formula, system, functional, remark, result
"Pca2₁ Hf0.5Zr0.5O2 with 3.12% Co on cation sites, compensated by vacancies on 1.56% of O sites", "unstressed, one Zr16Hf15CoO63 special quasi-random structure, single-domain, long axis labelled 1, positive 3 along the polarization relative to the fluorite parent phase", PBEsol, not checked against measurements, "piezoelectric strain constant d33 -2.0 pm/V; piezoelectric strain constant d31 -2.5 pm/V; piezoelectric strain constant d32 -2.8 pm/V; piezoelectric strain constant d15 -3.0 pm/V; piezoelectric strain constant d24 8.8 pm/V; thin-film piezoelectric coefficient d33,f along c, substrate-clamped -3.72 pm/V"
amorphous ZrO2, "reaction Zr-O + H2 → Zr-H + H-O of one molecule with one Zr-O bond, at one 2.13 Å bond picked as typical, with the attacked Zr bonded to 6 O, and the leaving O to 3 Zr at angles of 110° and 143° to the bond", r2SCAN on r2SCAN+rVV10 geometries, not checked against measurements; a learned potential made the glass; other bonds change too; the search is unsure in glasses with a metal, insertion energy of the intact molecule from the gas phase to a site beside the bond in the empty glass 1.61 eV
alpha-quartz SiO2, "N–Ga complex (N_O–Ga_Si), C1 geometry, q = 0", PBEsol at r2SCAN's lattice, -, length of the defect's N-Si bond 1.760 Å
lone copper adatom on a pseudomorphic Al monolayer film on Ru(0001), -, transition-state theory on r2SCAN+rVV10, not checked against measurements; the added element's arrangement is assumed, adatom hop rate per path along the easy diffusion direction at 25 °C 9.6e+10 s⁻¹